Calculated properties

Ga6NP2As3 (P3m1); PET-OMat-S (machine-learned potential); ΔEf: -0.2 eV atom⁻¹
TiWInC (P6_3mc, hexagonal); TM; ΔEf: -0.4 eV atom⁻¹
Mg2Cd2ZnTe5 (R3m, rhombohedral); DFT-LDA (remark: doubtful: it includes the strain energy of another functional's geometry); ΔEf: -0.5 eV atom⁻¹
Ag3SbO4 (P-43n); WC (remark: doubtful: it includes the strain energy of another functional's geometry); ΔEf: -0.5 eV atom⁻¹